Computed values

Compound; Symmetry; Theory; Result
MgZn4Al2; I4/mmm; DFT (r2SCAN); "n(Zn 3d) per atom summed over filled states 10; centroid of the occupied Zn 3d PDOS (E_F = 0) -8.00 eV; n(Al 3p) per atom summed over filled states 3.1; centroid of the occupied Al 3p PDOS (E_F = 0) -4.55 eV"
Sc5Mg2Cu2Ag; P4/mbm; DFT (r2SCAN); "n(Sc 3d) per atom summed over filled states 2.0; centroid of the occupied Sc 3d PDOS (E_F = 0) -1.46 eV; n(Cu 3d) per atom summed over filled states 9.6; centroid of the occupied Cu 3d PDOS (E_F = 0) -3.83 eV; n(Ag 4d) per atom summed over filled states 9.7; centroid of the occupied Ag 4d PDOS (E_F = 0) -5.55 eV"
YbCuSb2; P4/nmm; DFT (r2SCAN); "n(Yb 5d) per atom summed over filled states 2.1; n(Yb 4f) per atom summed over filled states 13.7; centroid of the occupied Yb 4f PDOS (E_F = 0) -0.40 eV; n(Cu 3d) per atom summed over filled states 9.8; centroid of the occupied Cu 3d PDOS (E_F = 0) -3.29 eV; n(Sb 5s) per atom summed over filled states 1.5"
Ti5TaCo6; Cmmm; DFT (r2SCAN); "n(Ti 3d) per atom summed over filled states 2.9; centroid of the occupied Ti 3d PDOS (E_F = 0) -2.31 eV; n(Ta 5d) per atom summed over filled states 4.2; centroid of the occupied Ta 5d PDOS (E_F = 0) -2.81 eV; n(Co 3d) per atom summed over filled states 7.8; centroid of the occupied Co 3d PDOS (E_F = 0) -2.68 eV"
Na3LiPb2O6; C2/m; DFT (r2SCAN); "n(Pb 6s) per atom summed over filled states 0.9; lead 6s band centre (filled states only, valence band top at zero) -6.29 eV; n(Pb 6p) per atom summed over filled states 0.9; lead 6p band centre (filled states only, valence band top at zero) -2.71 eV; n(O 2p) per atom summed over filled states 5.0; oxygen 2p band centre (filled states only, valence band top at zero) -1.25 eV"
Sr3Au2In4; C2/m; DFT (r2SCAN); "n(Au 5d) per atom summed over filled states 9.7; centroid of the occupied Au 5d PDOS (E_F = 0) -4.40 eV; n(In 5s) per atom summed over filled states 1.3; centroid of the occupied In 5s PDOS (E_F = 0) -5.39 eV; n(In 5p) per atom summed over filled states 2.6; centroid of the occupied In 5p PDOS (E_F = 0) -1.91 eV"
Cu5Au6Ga; P2/m; DFT (r2SCAN); "n(Cu 3d) per atom summed over filled states 9.8; centroid of the occupied Cu 3d PDOS (E_F = 0) -2.53 eV; n(Au 5d) per atom summed over filled states 9.7; centroid of the occupied Au 5d PDOS (E_F = 0) -4.95 eV; n(Ga 4s) per atom summed over filled states 1.4; centroid of the occupied Ga 4s PDOS (E_F = 0) -7.26 eV"
Hf2Cr3Si4; P21/c; DFT (r2SCAN); "n(Hf 5d) per atom summed over filled states 3.3; centroid of the occupied Hf 5d PDOS (E_F = 0) -3.10 eV; n(Cr 3d) per atom summed over filled states 5.3; centroid of the occupied Cr 3d PDOS (E_F = 0) -2.14 eV; n(Si 3p) per atom summed over filled states 2.9; centroid of the occupied Si 3p PDOS (E_F = 0) -4.02 eV"
CsTlPo2; I4/mcm; r²SCAN+rVV10; "n(Cs 5p) per atom summed over filled states 6.0; cesium 5p band centre (filled states only, valence band top at zero) -8.56 eV; n(Tl 6s) per atom summed over filled states 1.4; thallium 6s band centre (filled states only, valence band top at zero) -5.89 eV; n(Tl 6p) per atom summed over filled states 1.6; thallium 6p band centre (filled states only, valence band top at zero) -3.50 eV"
FeV2O4; C2/c; r²SCAN+U; "n(Fe 3d) per atom summed over filled states 6.2; iron 3d band centre (filled states only, valence band top at zero) -3.86 eV; n(V 3d) per atom summed over filled states 3.1; vanadium 3d band centre (filled states only, valence band top at zero) -2.63 eV; n(O 2p) per atom summed over filled states 5.1; oxygen 2p band centre (filled states only, valence band top at zero) -4.86 eV"
La3AmZr4O14; R-3m; DFT (r2SCAN); "n(Am 5f) per atom summed over filled states 6.2; americium 5f band centre (filled states only, valence band top at zero) -0.64 eV; n(Zr 4d) per atom summed over filled states 1.7; zirconium 4d band centre (filled states only, valence band top at zero) -4.56 eV; n(O 2p) per atom summed over filled states 4.9; oxygen 2p band centre (filled states only, valence band top at zero) -3.56 eV"
Y5HfAs6; C2/m; DFT (r2SCAN); "n(Y 4d) per atom summed over filled states 2.0; n(Hf 5d) per atom summed over filled states 2.7; n(As 4s) per atom summed over filled states 1.5; centroid of the occupied As 4s PDOS (E_F = 0) -11.10 eV; n(As 4p) per atom summed over filled states 4.0; centroid of the occupied As 4p PDOS (E_F = 0) -3.04 eV"
Nb3NiB7; Cmcm; DFT (r2SCAN); "n(Nb 4d) per atom summed over filled states 4.1; centroid of the occupied Nb 4d PDOS (E_F = 0) -4.25 eV; n(Ni 3d) per atom summed over filled states 8.7; centroid of the occupied Ni 3d PDOS (E_F = 0) -3.39 eV; n(B 2p) per atom summed over filled states 2.5; centroid of the occupied B 2p PDOS (E_F = 0) -6.00 eV"
Fr2CuBrCl3; I4mm; r²SCAN+rVV10; "n(Cu 3d) per atom summed over filled states 9.4; centroid of the occupied Cu 3d PDOS (E_F = 0) -2.38 eV; n(Br 4p) per atom summed over filled states 5.6; centroid of the occupied Br 4p PDOS (E_F = 0) -1.94 eV; n(Cl 3p) per atom summed over filled states 5.7; centroid of the occupied Cl 3p PDOS (E_F = 0) -2.24 eV"
BaLa2PtO5; P4/mbm; DFT (r2SCAN); "n(Pt 5d) per atom summed over filled states 8.3; platinum 5d band centre (filled states only, valence band top at zero) -2.56 eV; n(O 2p) per atom summed over filled states 4.9; oxygen 2p band centre (filled states only, valence band top at zero) -2.97 eV"
Cs3IF2; Immm; r²SCAN+rVV10; "n(Cs 5p) per atom summed over filled states 5.9; cesium 5p band centre (filled states only, valence band top at zero) -6.31 eV; n(I 5p) per atom summed over filled states 5.7; iodine 5p band centre (filled states only, valence band top at zero) -0.28 eV; n(F 2p) per atom summed over filled states 5.9; fluorine 2p band centre (filled states only, valence band top at zero) -1.23 eV"
Ag5CoF8; I-4; r²SCAN+U; "n(Ag 4d) per atom summed over filled states 9.8; silver 4d band centre (filled states only, valence band top at zero) -1.50 eV; n(Co 3d) per atom summed over filled states 7.1; cobalt 3d band centre (filled states only, valence band top at zero) -2.62 eV; n(F 2p) per atom summed over filled states 5.7; fluorine 2p band centre (filled states only, valence band top at zero) -3.84 eV"
double perovskite LiBa2ReO6; -; DFT (r2SCAN); "n(Ba 5p) per atom summed over filled states 5.9; barium 5p band centre (filled states only, valence band top at zero) -10.29 eV; n(Re 5d) per atom summed over filled states 3.8; rhenium 5d band centre (filled states only, valence band top at zero) -4.59 eV; n(O 2p) per atom summed over filled states 5.0; oxygen 2p band centre (filled states only, valence band top at zero) -1.93 eV"
discandium carbide; Fd-3m; DFT (r2SCAN); "n(Sc 3d) per atom summed over filled states 1.7; centroid of the occupied Sc 3d PDOS (E_F = 0) -1.75 eV; n(C 2p) per atom summed over filled states 3.5; centroid of the occupied C 2p PDOS (E_F = 0) -2.24 eV"
Pd7ZnBi2As2; C2/m; DFT (r2SCAN); "n(Bi 6p) per atom summed over filled states 3.0; centroid of the occupied Bi 6p PDOS (E_F = 0) -3.07 eV; n(As 4s) per atom summed over filled states 1.7; centroid of the occupied As 4s PDOS (E_F = 0) -11.38 eV; n(As 4p) per atom summed over filled states 3.4; centroid of the occupied As 4p PDOS (E_F = 0) -3.77 eV"
HfZrTiNb; P4mm; DFT (r2SCAN); "n(Hf 5d) per atom summed over filled states 3.0; centroid of the occupied Hf 5d PDOS (E_F = 0) -1.46 eV; n(Zr 4d) per atom summed over filled states 3.1; centroid of the occupied Zr 4d PDOS (E_F = 0) -1.41 eV; n(Ti 3d) per atom summed over filled states 2.8; centroid of the occupied Ti 3d PDOS (E_F = 0) -1.43 eV"
Zr2PdPtCu2In2; P-4m2; DFT (r2SCAN); "n(Zr 4d) per atom summed over filled states 3.1; centroid of the occupied Zr 4d PDOS (E_F = 0) -2.50 eV; n(Pd 4d) per atom summed over filled states 9.2; centroid of the occupied Pd 4d PDOS (E_F = 0) -3.56 eV; n(Pt 5d) per atom summed over filled states 8.9; centroid of the occupied Pt 5d PDOS (E_F = 0) -3.73 eV"
SrIrPdGaSn; P4/nmm; DFT (r2SCAN); "n(Ir 5d) per atom summed over filled states 8.3; centroid of the occupied Ir 5d PDOS (E_F = 0) -2.43 eV; n(Pd 4d) per atom summed over filled states 9.4; centroid of the occupied Pd 4d PDOS (E_F = 0) -3.25 eV; n(Ga 4s) per atom summed over filled states 1.3; centroid of the occupied Ga 4s PDOS (E_F = 0) -6.75 eV"
RbSb4F13; I4/m; r²SCAN+rVV10; "n(Rb 4p) per atom summed over filled states 6.0; rubidium 4p band centre (filled states only, valence band top at zero) -6.95 eV; n(Sb 5s) per atom summed over filled states 1.7; antimony 5s band centre (filled states only, valence band top at zero) -4.62 eV; n(Sb 5p) per atom summed over filled states 1.2; antimony 5p band centre (filled states only, valence band top at zero) -3.13 eV"